Simulation summary

HSE06+BSE predicts that aluminum antimonide [No. 136] has a median optical transition energy of 3.496 eV.